monoclinic AgBi2S3F (space group P2_1/m, No. 11); r2SCAN; median energy of the optical transitions 3.816 eV